DFT results

a freestanding (101)-oriented ZrO2 thin film 8 cation layers thick, cut from the ferroelectric orthorhombic Pca2_1 phase (1 × (2 Cl in place of one O) on each side of the 37 Å² cell, polar c-axis, sides named by the as-cut polarization direction) was studied in r2SCAN+rVV10 (remark: not checked against measurements; the film left that phase as it relaxed, and what it became depends on the search), where its effective coordination number in cation layer 1 (counted from the polarization's positive face) equals 5.8, its effective coordination number in cation layer 2 (counted from the polarization's positive face) equals 6.2, its effective coordination number in cation layer 3 (counted from the polarization's positive face) equals 6.8, its effective coordination number in cation layer 4 (counted from the polarization's positive face) equals 6.7, its effective coordination number in cation layer 5 (counted from the polarization's positive face) equals 6.7 and its effective coordination number in cation layer 6 (counted from the polarization's positive face) equals 6.7.
the gas-phase ion-pair formation e⁻ + Sb(SiH3)2 → Sb(SiH3)⁻ + SiH3⁺ + e⁻ was studied in PBE0-D3(BJ)//ωB97X-D3(BJ) (remark: not checked against measurements), where its thermochemical threshold energy at 0 K equals 8.96 eV.
gaseous Ni(OMe) (name: methoxonickel) was studied in CCSD(T)//ωB97X-D3(BJ) (remark: not checked against measurements; a ground state's spin is unsure; an electronic state is unsure; spin-contaminated; not a one-electron transition, so may not be a spectrum's first strong band), where its anion vertical detachment energy equals 1.41 eV.
Within rev-vdW-DF2//r2SCAN+rVV10, the reaction 1/2 Cl2(g) → Cl(surface) on TiN(111), with a full layer of O in the places of the next N, after adsorbing 9.7 Cl per nm² (0.93 nm² cell) (remark: not checked against measurements; a rebuilt layer, which a real surface needn't reach) is found to have a mean reaction energy (from zero up to this coverage) of -1.32 eV and a mean reaction energy (from 6.5 per nm² up to this coverage) of -1.00 eV.
Within r2SCAN + Landauer transport, the bcc Mo(110) / 7 atomic planes of Ti-terminated rock-salt TiN(111) / bcc Mo(110) junction (listed from the bottom up, matched at 10:9:10 surface cells, strained by up to 0.9%, close-packed rows parallel) (remark: this method missed its lab check on sharp joins of pure metals; an idealized interface) is found to have a specific resistance of 2.33 fΩ m², a mean electron reflection probability of 72.7 % and a Landauer conductance per area of 0.3121 ×10¹⁵ S/m².
gaseous CH3C(O)OSiH2OSiH2OSiH2OSiH2OH was studied in ωB97X-D3(BJ), where its dipole moment equals 3.58 D.
Within rev-vdW-DF2, the reaction Ti(cyclo[CCHCHCHCHCH])(C6H6)* → Ti(C6H6)* + cyclo[CCHCHCHCHCH]* on Si-terminated C54-TiSi2(111) (remark: this method missed its lab check; the saddle has no imaginary mode on a rigid slab) is found to have an activation barrier from the adsorbed reactant of 0.35 eV.
A Zn atom (bonded to 3 O at 1.90 to 1.92 Å) in amorphous In-Ga-Zn oxide (In:Ga:Zn = 4:1:1) (defect-free, quenched sample 2) was studied in LAK on r2SCAN geometries (remark: such values missed their lab check; a learned potential made the glass), where its quadrupole coupling C_Q of ⁶⁷Zn equals 51.7 MHz.
CN⁻ in water (singlet; ligand, in any protonation state: cyanide) was studied in B3LYP-D4/C-PCM with no outer waters, where its zero-point energy equals 12.9 kJ/mol.
Within PBEsol, an isolated H adatom on Ti(0001) (remark: the program warned about an electronic state) is found to have a distance to the nearest Ti atom (at the easiest hop's saddle) of 1.90 Å, a height above the clean surface's outermost atom (at the easiest hop's saddle) of 1.17 Å and a magnitude of its Hirshfeld spin moment (at the easiest hop's saddle) of 0.01 μB.
An O atom (in C5MoO5; bonded to C; O-C 1.16 Å; one of 3 alike) of the adsorbed product of the step Mo(CO)6 → Mo(CO)5* + CO* on adsorbate-free Pt(111) (at a coverage of 0.94/nm²) was studied in r2SCAN ΔSCF on r2SCAN+rVV10 geometries (remark: not checked against measurements; the program warned about the relaxation's electronic state; the product may have lower forms), where its core-level O 1s binding-energy shift (relative to O bonded to C in gaseous hexacarbonylmolybdenum, after adding the adsorbate-free surface's work function) equals -3.03 eV, its initial-state part of the O 1s shift (relative to O bonded to C in gaseous hexacarbonylmolybdenum, after adding the adsorbate-free surface's work function) equals -0.51 eV and its final-state (screening) part of the O 1s shift (relative to O bonded to C in gaseous hexacarbonylmolybdenum, after adding the adsorbate-free surface's work function) equals -2.52 eV.
a pair of neutral P and Bi atoms in vacuum (lowest state identified, spin-unrestricted SCF) was studied in scalar-relativistic ωB97M-V (remark: unlike r2SCAN's), where its net number of unpaired spins (0.6 Å apart) equals 0.00.
gaseous GaCl2(AsH3) (name: (arsine)dichlorogallium) was studied in ωB97X-D3(BJ), where its zero-point energy equals 0.733 eV, its lowest harmonic wavenumber equals 45 cm-1 and its highest harmonic wavenumber equals 2349 cm-1.
Within CCSD(T)//ωB97X-D3(BJ), ZnCl2 + Si2H6 → Zn(SiH3)Cl + SiH3Cl (silylation, gas phase) (remark: not checked against measurements) is found to have a reaction enthalpy at 298 K of 2.1 kJ/mol.
Within PBEsol, polar orthorhombic (Pca21) ZrO2 with Er on 12.5% of the cation sites and compensating vacancies on 3.12% of the O sites (stress-free, one quasi-random Zr28Er4O62 cell, single domain, axis 1 the long one and 3 along the polarization as counted from fluorite) (remark: not checked against measurements; a more distorted form of the stress-free polar phase is lower) is found to have a piezoelectric constant e33 of -1.00 C/m², a piezoelectric constant e31 of -0.39 C/m², a piezoelectric constant e32 of -1.19 C/m², a piezoelectric constant e15 of 0.01 C/m² and a piezoelectric constant e24 of 0.79 C/m².
Within HSE06, a Ga monovacancy in GaN (spin-polarized, total moment 2 μB at charge state -1 and 1 μB at charge state -2) (remark: such energies were too low in their lab check) is found to have a vertical emission energy if radiative (electron capture at charge -1) of 0.81 eV, a vertical photoionization energy (electron release from charge -2) of 1.91 eV, a vertical emission energy if radiative (hole capture at charge -2) of 1.31 eV and a vertical photoionization energy (hole release from charge -1) of 2.40 eV.
O interstitial in an electrode/dielectric/electrode stack of (010)-oriented monoclinic HfO2 between Mo(110) (1.5 Å from the outermost atomic plane of the electrode at interface 1, 9.4×10¹³ cm⁻²) was studied in HSE06 (remark: one site in one model; only its sign was checked against measurements), where its shift of the electron barrier (positive if the effective work function rises) equals 0.06 eV.
12.5% Ce-substituted polar orthorhombic HfO2 (Pca21) with layer-by-layer dopant filling of adjacent cation planes normal to a (Hf28Ce4O64 cell at zero stress, coherent polarization reversal via the tetragonal structure) was studied in LDA (remark: not checked against measurements; the tetragonal structure is no minimum here, so the path may pass by others), where its switching barrier equals 50.1 meV per formula unit, its energy of the reversed state relative to the start, with the dopants left in place equals -0.1 meV per formula unit and its spontaneous polarization (half the charge switched along c) equals 53.0 μC/cm².
the gas-phase oxidative addition NbCp(CO)3 + H2 → NbH2Cp(CO)3 was studied in transition-state theory with Eckart tunneling on PBE0-D3(BJ)//ωB97X-D3(BJ) (remark: the same calculation in ωB97M-V missed its lab check on rates; in ωB97M-V at 300 °C it's limited by collisions, so only an upper bound; overstated, as the saddle lies below the reactants; may be far slower at low pressure), where its log10 of the rate constant in cm³ molecule⁻¹ s⁻¹ (100 °C, high-pressure limit) equals -8.8, its log10 of the rate constant in cm³ molecule⁻¹ s⁻¹ (200 °C, high-pressure limit) equals -8.8, its log10 of the rate constant in cm³ molecule⁻¹ s⁻¹ (300 °C, high-pressure limit) equals -8.7 and its log10 of the rate constant in cm³ molecule⁻¹ s⁻¹ (400 °C, high-pressure limit) equals -8.7.
Within PBEsol, single-layer NbOBr2 with the NbOI2-type structure (unpolarized state clamped to the polar lattice, -2% equibiaxial strain) (remark: not checked against measurements; it has no polar well) is found to have an energy relative to the polar form of 0.0 meV per 8-atom cell.
Within r2SCAN with semicore states, an O atom (bonded to 3 In and 1 Zn at 1.99 to 2.33 Å) in amorphous ternary oxide containing indium and zinc in a mole ratio of 2 to 1 (defect-free, melt-quenched sample 1) (remark: such values missed their lab check; a learned potential made the glass) is found to have a quadrupole coupling C_Q of ¹⁷O of -3.57 MHz.
the first transition state in the aqueous cleavage of the Si-N bond of Si(OPO(OH)2)(OH)2-NHSiH3 (a cluster model of nitride in phosphoric acid) by HF with H3O⁺ (3 further explicit waters, etchant at 1 mol/L, its parts already together, associative path; at this point: Si-F forms and H transfer) was studied in ωB97M-V/SMD//B3LYP-D4, where its Si-N Wiberg bond order (bond to the leaving group) equals 0.54, its intrinsic atomic orbital charge on the central Si equals 1.91 e, its intrinsic atomic orbital charge on the leaving N equals -0.95 e and its Si-F Wiberg bond order (forming bond) equals 0.15.
Within r2SCAN+rVV10, the reaction AlCl3 → AlCl2* + Cl* (dissociative adsorption) on bare surface of amorphous InGaZnO4 (periodic cell with a 1.16 nm² cross section) (remark: one patch of a glass that a learned potential made; charges from the smooth valence density) is found to have a total Bader charge of the atoms that came from the gas (at the transition state) of 0.25 e and a total Bader charge of the atoms that came from the gas (with the products adsorbed) of 0.30 e.
A Co interstitial in 4H-SiC (total spin moment of 2 μB in the +1 charge state and 1 μB in the 0 charge state, with a metastable structure in the +1 charge state) was studied in HSE06 (remark: one charge is never the lowest (negative U); from an extrapolated curve; such barriers missed their lab check, and real ones can be far lower), where its classical capture barrier from the configuration-coordinate curves (electron capture at charge +1) equals 0.93 eV and its classical capture barrier from the configuration-coordinate curves (hole capture at charge 0) equals 1.05 eV.
Cr3Si-type Nb3Sb (after r2SCAN structural relaxation) was studied in LAK + Boltzmann transport with a constant mean free path (remark: the same calculation in r2SCAN missed its lab check; the mean Hall coefficient's sign depends on the scattering that is assumed), where its ordinary weak-field Hall coefficient at 295 K (negative if electron-like) equals 7.69 ×10⁻¹⁰ m³/C.
gaseous WCpH2⁻ (anion of: (cyclopentadienyl)dihydridotungsten) was studied in ωB97M-V//ωB97X-D3(BJ), where its ground-state spin multiplicity equals 3.
A C atom (in C9H24HfN3; bonded to 3 H and N; one of 3 alike) of the adsorbed product of the step Si-H* + Hf(NEtMe)4 → Si-Hf(NEtMe)3* + HNEtMe on Si(111):H with a single H on every topmost Si atom (at a coverage of 0.87/nm²) was studied in r2SCAN ΔSCF on r2SCAN+rVV10 geometries (remark: not checked against measurements; the product may have lower forms), where its core-level C 1s binding-energy shift (relative to C bonded to 3 H and N in gaseous Hf(NEtMe)4) equals -0.09 eV, its initial-state part of the C 1s shift (relative to C bonded to 3 H and N in gaseous Hf(NEtMe)4) equals 1.15 eV and its final-state (screening) part of the C 1s shift (relative to C bonded to 3 H and N in gaseous Hf(NEtMe)4) equals -1.24 eV.
Within r2SCAN+rVV10, antipolar orthorhombic (Pbca) Hf0.5Zr0.5O2 with Y on 6.25% of the cation sites, Ga on 6.25% of the cation sites and compensating vacancies on 3.12% of the O sites (stress-free, one quasi-random Hf14Zr14Y2Ga2O62 cell) is found to have an effective coordination number of Y of 6.8, a mean bond length of Y of 2.285 Å, an effective coordination number of Hf of 6.7, a mean bond length of Hf of 2.129 Å, an effective coordination number of Zr of 6.5 and a mean bond length of Zr of 2.134 Å.
the reaction ZrClI(g) → ZrI(g) + Cl(g) was studied in PBE0-D3(BJ)//ωB97X-D3(BJ) (remark: not checked against measurements; a ground state's spin is unsure), where its bond dissociation energy at 0 K equals 5.23 eV.
SrTiO3 with the perovskite structure (fully optimized at 0 GPa, space group R3c, pseudocubic axes chosen so that a ≤ b ≤ c) was studied in PBEsol (remark: not checked against measurements; functionals disagree on whether it's polar; the soft mode is very sensitive to the pseudopotentials; the cell is polar, so this may be a frozen ferroelectric's response; its symmetry isn't settled; omits the quantum motion that keeps real SrTiO3 non-polar), where its ionic polarization from formal charges equals 13.5 μC/cm².
Within r2SCAN-D4//ωB97X-D3(BJ), gaseous GeI4 (name: germanium tetraiodide) (remark: not checked against measurements) is found to have an adiabatic ionization energy (the cation is rearranged) of 8.94 eV and an adiabatic electron affinity of 2.88 eV.
Within ωB97M-V//ωB97X-D3(BJ), the process AsH2(OH)(g) + e⁻ → AsH(OH)(g) + H⁺(g) + 2e⁻ (remark: not checked against measurements) is found to have a thermochemical threshold energy at 0 K of 16.36 eV.